{"compound": "ilmenite-type LiAsO3", "space_group": "R-3", "method": "HSE06@PBE", "calculated largest E_g near the Fermi energy [eV]": 5.737, "calculated energy separation between the highest filled and lowest empty states [eV]": 5.737}